Calculated properties

Calculations on the reaction O-[C3H9Si]* + Cu(dmap)2 → O-Cu(dmap)* + [C3H9Si]dmap (Cu(dmap)2 = bis(1-dimethylamino-2-propoxo)copper) at a full inhibitor layer of (dimethylamino)trimethylsilane (bound by SiMe3(NMe2) + H* → SiC3H9* + C2H7N; 0.7 per nm²) on methylated amorphous SiO2 with 2.8 Si-CH3/nm² and 1.4 OH/nm² (model of SiOCH) (surface cell area 1.45 nm², p = 10 Pa) with transition-state theory on HSE06-D3(BJ)//r2SCAN+rVV10 (remark: not checked against measurements; one patch of a glass that a learned potential made; the slab may have a lower form; with estimated vibrations) yield a log10(net TOF / s⁻¹) at 150 °C, without competing reactions of -10.8, a log10(net TOF / s⁻¹) at 250 °C, without competing reactions of -9.3 and a log10(net TOF / s⁻¹) at 350 °C, without competing reactions of -8.2. Calculations on triethylaluminium adsorbed on a full inhibitor layer of aniline (bound by aniline → C6H6N* + ½ H2; 2.7 per nm²) on bare W(110) surface (slab cell with a surface area of 1.48 nm²) with r2SCAN+rVV10 yield a nearest-neighbor distance from the molecule's Al to inhibitor N of 2.06 Å, an Al height of the precursor above the pristine layer's top heavy atom of -0.4 Å and a net molecular charge in the adsorbed state (Bader partitioning) of 0.00 e. Calculations on tricarbonyl(trimethylenemethane)ruthenium adsorbed on a full inhibitor layer of butylphosphonic acid (bound by BuPO3H2 + OH* → PC4H10O3* + H2O; 4.7 per nm²) on amorphous Ta2O5 with 4.7 OH per nm² (1.27 nm² cell) with transition-state theory on HSE06-D3(BJ)//r2SCAN+rVV10 (remark: not checked against measurements; one patch of a glass that a learned potential made; the slab has a lower form; with estimated vibrations) yield a log10 of the first-order rate constant for molecular desorption in s⁻¹ at 150 °C of 12.8. Calculations on the reaction O-H* + Hf(NEtMe)4 → O-Hf(NEtMe)3* + HNEtMe (Hf(NEtMe)4 = tetrakis(ethylmethylamido)hafnium) on (0001)-oriented 4H-SiC whose topmost Si atoms each carry one OH (slab cell with a surface area of 1.80 nm²) with HSE06-D3(BJ)//r2SCAN+rVV10 (remark: not checked against measurements; on the hexagonally stacked one of this polytype's two terraces; the gaseous product is hardly bound there) yield an energy change of reaction from isolated reactants to adsorbed products of -1.44 eV. With r2SCAN+rVV10, we obtain for the reaction SiH3(NSi2H6) → SiH3* + NSi2H6* at a full inhibitor layer of butanethiol (bound by BuSH → C4H9S* + ½ H2; 6.1 per nm²), less one molecule per cell, on bare Cu(111) (1.48 nm² cell) (remark: not checked against measurements; from a constrained structure, not a true saddle; the inhibitors move aside, over an unknown barrier) a transition-state energy relative to the separated reactants of 1.52 eV, an energy barrier with respect to the adsorbed state of 1.99 eV and a shift of the transition-state energy by the inhibitor, inhibited less uninhibited surface, each at its best site of 2.02 eV. With transition-state theory on ωB97M-V//r2SCAN+rVV10, we obtain for (1,3-cyclohexadiene)(methylcyclopentadienyl)iridium adsorbed on a-Si3N4 surface bearing 4.3 NH2 groups and 4.3 NH groups per nm² (slab cell with a surface area of 1.16 nm²) (remark: not checked against measurements; one patch of a glass that a learned potential made; the slab has a lower form) an activation energy for molecular desorption from the Arrhenius equation at 250 °C of 0.96 eV, a log10 of the first-order rate constant for molecular desorption in s⁻¹ at 150 °C of 6.7, a log10 of the first-order rate constant for molecular desorption in s⁻¹ at 250 °C of 8.9, a log10 of the first-order rate constant for molecular desorption in s⁻¹ at 350 °C of 10.4 and a log10 of the first-order rate constant for molecular desorption in s⁻¹ at 450 °C of 11.4. Calculations on the reaction O-H* + Hf(OiPr)4 → O-Hf(OiPr)3* + iPrOH (Hf(OiPr)4 = tetraisopropoxohafnium) on TiN(111), with a full layer of O in the places of the next N, and H on one O in three (1.62 nm² cell) with optB88-vdW//r2SCAN+rVV10 (remark: not checked against measurements) yield an energy change of reaction from isolated reactants to adsorbed products of -2.84 eV, a net reaction energy with reactants and products at infinite separation of -1.58 eV and a product desorption energy of 1.26 eV. With rev-vdW-DF2//r2SCAN+rVV10, we obtain for the reaction Ru(chd)(CO)2* + H2 → Ru(chd)(CO)2(H2) (which leaves the surface) on amorphous HfO2 with an OH density of 6.7 nm⁻², functionalized through Ru(chd)(CO)3 → Ru(chd)(CO)2* + CO, chd = cyclohexadiene (slab cell with a surface area of 1.19 nm²) (remark: not checked against measurements; one patch of a glass that a learned potential made) an energy barrier with respect to the adsorbed state of 0.51 eV, a transition-state energy relative to the separated reactants of 0.42 eV, an energy change of reaction from isolated reactants to adsorbed products of -0.02 eV, a net reaction energy with reactants and products at infinite separation of 0.71 eV and a product desorption energy of 0.73 eV. With HSE06-D3(BJ)//r2SCAN+rVV10, we obtain for the reaction Ru(tmm)(CO)3 → C7H5O3Ru* + H* (by C-H scission, and then H2O leaves to the gas; Ru(tmm)(CO)3 = tricarbonyl(trimethylenemethane)ruthenium) at a full inhibitor layer of 3-hexyne (bound by hexyne + H* → C6H11*; 2.8 per nm²) on OH-terminated wz-CoO(0001), 5.7 bridge-bonded OH per nm², a model for cobalt's native oxide (slab cell with a surface area of 1.40 nm²) (remark: not checked against measurements; an unconfirmed saddle) a transition-state energy relative to the separated reactants of 2.52 eV, an energy barrier with respect to the adsorbed state of 2.89 eV and a shift of the transition-state energy by the inhibitor, inhibited less uninhibited surface, each at its best site of 2.26 eV. With transition-state theory on r2SCAN+rVV10 (no better than guessing on published processes), we obtain for the initial uptake of bis(cyclopentadienyl)nickel with no inhibitor on bare TiN(100) versus amorphous SiO2 with 4.1 OH per nm² (precursor gas at 10 Pa) (remark: this method missed its lab check on sticking probabilities; first steps on ideal surfaces, not a film's selectivity; one patch of a glass that a learned potential made; the slab has a lower form; this approach missed its lab check on selectivity; uptake on TiN(100) may be too high) a log10 of the uptake rate on TiN(100) over that on SiO2 at 150 °C of 6.2, a log10 of the uptake rate on TiN(100) over that on SiO2 at 250 °C of 5.8 and a log10 of the uptake rate on TiN(100) over that on SiO2 at 350 °C of 5.4. With r2SCAN+rVV10, we obtain for the reaction Ru(C5H5)(CO)2* + H2 → RuH(CO)2* + CpH on amorphous WO3 with 4.1 OH per nm² (a model of tungsten's native oxide), carrying the product of O-H* + RuCpEt(CO)2 → O-Ru(C5H5)(CO)2* + C2H6 (1.46 nm² cell) (remark: not checked against measurements; one patch of a glass that a learned potential made; the precursor's own reaction is doubtful) a net reaction energy with reactants and products at infinite separation of 1.12 eV. With transition-state theory on r2SCAN+rVV10 (no better than guessing on published processes), we obtain for the initial uptake of SiCl4 with no inhibitor on bare Si(100), with buckled dimers (p(2×2)) versus amorphous Si3N4 with 4.3 NH2 and 4.3 NH per nm² (precursor gas at 10 Pa) (remark: this method missed its lab check on sticking probabilities; first steps on ideal surfaces, not a film's selectivity; one patch of a glass that a learned potential made; the slab has a lower form; this approach missed its lab check on selectivity; uptake on Si3N4 may be too low; uptake on bare Si may be too low) a log10 of the ratio of the uptake rate on bare Si to that on Si3N4 at 400 °C of -0.5, a log10 of the ratio of the uptake rate on bare Si to that on Si3N4 at 500 °C of -0.3 and a log10 of the ratio of the uptake rate on bare Si to that on Si3N4 at 600 °C of -0.3. Calculations on the reaction Ta(NtBu)(NMe2)3 → C10H26N4Ta* + H* (by C-H scission; Ta(NtBu)(NMe2)3 = (tert-butylimido)tris(dimethylamido)tantalum) at a full inhibitor layer of (dimethylamino)trimethylsilane (bound by SiMe3(NMe2) → SiC5H14N* + ½ H2; 2.0 per nm²) on bare Mo(110) surface (slab cell with a surface area of 1.54 nm²) with r2SCAN+rVV10 (remark: not checked against measurements; a product has no bond to the surface, and might desorb) yield an energy change of reaction from isolated reactants to adsorbed products of 0.06 eV. With r2SCAN+rVV10, we obtain for the reaction O-H* + Ru(tmm)(CO)3 → O-Ru(CO)3(tmm·H)* (Ru(tmm)(CO)3 = tricarbonyl(trimethylenemethane)ruthenium) on Si(100)-(2×1):OH,H (one pair per dimer, OH confined to one side of the dimer row) (slab cell with a surface area of 1.18 nm²) (remark: not checked against measurements) an energy change of reaction from isolated reactants to adsorbed products of -0.59 eV. Calculations on the reaction [C4H9S]* + Ru(tmm)(CO)3 → [C4H9S]Ru(tmm)(CO)2* + CO (Ru(tmm)(CO)3 = tricarbonyl(trimethylenemethane)ruthenium) at a full inhibitor layer of butanethiol (bound by BuSH + OH* → C4H9S* + H2O; 4.1 per nm²) on amorphous MoO3 with 4.1 OH per nm² (a model of molybdenum's native oxide) (1.46 nm² cell, gas at 10 Pa) with transition-state theory on r2SCAN+rVV10 (remark: not checked against measurements; from a constrained structure, not a true saddle; one patch of a glass that a learned potential made; with estimated vibrations) yield a log10(net TOF / s⁻¹) at 150 °C, without competing reactions of -20.3, a log10(net TOF / s⁻¹) at 250 °C, without competing reactions of -16.3 and a log10(net TOF / s⁻¹) at 350 °C, without competing reactions of -13.6. With transition-state theory on optB88-vdW//r2SCAN+rVV10 (no better than guessing on published processes), we obtain for the initial uptake of bis(cyclopentadienyl)dihydridomolybdenum with no inhibitor on bare Mo(110) as against amorphous Ta2O5 with 4.7 × 10¹⁴ OH/cm² (precursor gas at 10 Pa) (remark: r2SCAN+rVV10 missed its lab check on sticking probabilities; first steps on ideal surfaces, not a film's selectivity; one patch of a glass that a learned potential made; the slab has a lower form; this approach missed its lab check on selectivity; uptake on Mo(110) may be too high; uptake on Ta2O5 may be too low) a log10 of the uptake selectivity for Mo(110) over Ta2O5 (ratio of rates) at 250 °C of 4.5 and a log10 of the uptake selectivity for Mo(110) over Ta2O5 (ratio of rates) at 350 °C of 4.5. With transition-state theory on rev-vdW-DF2//r2SCAN+rVV10, we obtain for the reaction Ru(EtCp)2 → C14H17Ru* + H* (by C-H scission; Ru(EtCp)2 = bis(ethylcyclopentadienyl)ruthenium) at a full inhibitor layer of p-toluidine (bound by toluidine → C7H8N* + ½ H2; 1.9 per nm²), less one molecule per cell, on bare Ru(0001) (1.57 nm² cell, gas at 10 Pa) (remark: not checked against measurements; a higher saddle may lie on the way; assumes that the H is carried off; with estimated vibrations) a log10(net TOF / s⁻¹) at 150 °C, without competing reactions of 0.2, a log10(net TOF / s⁻¹) at 250 °C, without competing reactions of 2.6 and a log10(net TOF / s⁻¹) at 350 °C, without competing reactions of 3.9. Calculations on the initial uptake of bis(cyclopentadienyl)dimethylhafnium with no inhibitor on bare Mo(110) as against amorphous SiO2 with 4.1 × 10¹⁴ OH/cm² (precursor gas at 10 Pa) with transition-state theory on optB88-vdW//r2SCAN+rVV10 (no better than guessing on published processes) (remark: r2SCAN+rVV10 missed its lab check on sticking probabilities; first steps on ideal surfaces, not a film's selectivity; one patch of a glass that a learned potential made; the slab has a lower form; this approach missed its lab check on selectivity; uptake on Mo(110) may be too high) yield a log10 of the uptake selectivity for Mo(110) over SiO2 (ratio of rates) at 150 °C of 0.0, a log10 of the uptake selectivity for Mo(110) over SiO2 (ratio of rates) at 250 °C of 0.0 and a log10 of the uptake selectivity for Mo(110) over SiO2 (ratio of rates) at 350 °C of 0.0. Calculations on the reaction C6H15O3Si* → C6H14O3Si + H* at a full inhibitor layer of trimethoxy(propyl)silane (bound by Si(nPr)(OMe)3 → SiC6H15O3* + ½ H2; 1.8 per nm²) on bare Pt(111) surface (slab cell with a surface area of 1.67 nm²) with transition-state theory on rev-vdW-DF2//r2SCAN+rVV10 (remark: r2SCAN+rVV10 missed its lab check on layers' densities and losses) yield an Arrhenius parameter E_a for the forward rate constant at 250 °C of 0.67 eV, a log10 of the forward rate coefficient in s⁻¹ at 250 °C of 7.5, a log10 of the reverse rate constant in s⁻¹ at 250 °C of 9.7, an Arrhenius-form activation energy for release of the gaseous product from the surface at 250 °C of 1.24 eV and a log10 of the desorption rate constant of the gaseous product in s⁻¹ at 250 °C of 8.6. Calculations on the reaction O-H* + AlMe2(OiPr) → O-AlMe2* + iPrOH (AlMe2(OiPr) = isopropoxodimethylaluminium) at a full inhibitor layer of aniline (bound by aniline + OH* → C6H6N* + H2O; 4.5 per nm²), less one molecule per cell, on amorphous Al2O3 with 7.2 OH per nm² (1.11 nm² cell) with optB88-vdW//r2SCAN+rVV10 (remark: not checked against measurements; one patch of a glass that a learned potential made; the slab has a lower form; the top may be a constrained point on the way into the layer) yield a transition-state energy relative to the separated reactants of 0.07 eV and a shift of the transition-state energy by the inhibitor, inhibited less uninhibited surface, each at its best site of 2.47 eV. With transition-state theory on r2SCAN+rVV10, we obtain for the reaction Ru(EtCp)2 → Ru(EtCp)* + EtCp* (Ru(EtCp)2 = bis(ethylcyclopentadienyl)ruthenium) at a full inhibitor layer of butanethiol (bound by BuSH → C4H9S* + H*; 4.4 per nm²), less one molecule per cell, on clean NiSi(010) facet (space group No. 62 in the Pnma setting, shortest lattice vector b) (surface cell area 1.13 nm², p = 10 Pa) (remark: not checked against measurements; from a constrained structure, not a true saddle; the final products' energy is unknown; the reference layer relaxed to a lower form; the slab has a lower form; with estimated vibrations) a log10(net TOF / s⁻¹) at 150 °C, without competing reactions of -44.6, a log10(net TOF / s⁻¹) at 250 °C, without competing reactions of -36.4 and a log10(net TOF / s⁻¹) at 350 °C, without competing reactions of -30.7. Calculations on the reaction C6H9* + H2O → hexyne + OH* at a full inhibitor layer of 3-hexyne (bound by hexyne → C6H9* + ½ H2; 3.4 per nm²) on bare Co(0001) surface (slab cell with a surface area of 1.47 nm²) with r2SCAN+rVV10 (remark: this method missed its lab check on layers' densities and losses; a higher saddle may lie on the way) yield an energy barrier with respect to the adsorbed state of 0.83 eV and a transition-state energy relative to the separated reactants of 0.59 eV. With rev-vdW-DF2//r2SCAN+rVV10, we obtain for the reaction MoCl5 → MoCl4* + Cl* at a full inhibitor layer of ethanol (bound by EtOH → C2H5O* + H*; 5.1 per nm²), less one molecule per cell, on clean (001) surface of C54-type TiSi2 (slab cell with a surface area of 1.57 nm²) (remark: not checked against measurements; the inhibitors move aside, over an unknown barrier; the slab has a lower form) an energy change of reaction from isolated reactants to adsorbed products of -2.74 eV. Calculations on tetrakis(dimethylamido)hafnium adsorbed on bare β-Mo2N(001) (slab cell with a surface area of 1.44 nm²) with optB88-vdW//r2SCAN+rVV10 (remark: not checked against measurements; its electronic state is in doubt; r2SCAN+rVV10's magnetism here may be an artefact; the slab has a lower form) yield an adsorption energy for molecular (undissociated) adsorption, negative if favourable of -3.63 eV.